Computed values

compound, space group, method, direct absorption edge (α = 1 μm⁻¹) [eV], computed blueshift of the absorption onset from the bandgap [eV], direct absorption edge (α = 10 μm⁻¹) [eV], direct absorption coefficient at 589 nm [per μm], ideal solar cell efficiency for a 0.5 μm thick absorber with direct absorption only [%]
InPb2KCl6, R3, r2SCAN+rVV10 shifted to the HSE06 gap, 3.63, 0.00, 3.81, 0.00, 0.8
VZr11O24, P1, r2SCAN+U shifted to the HSE06 gap, 3.44, 0.05, 6.04, 0.00, 0.4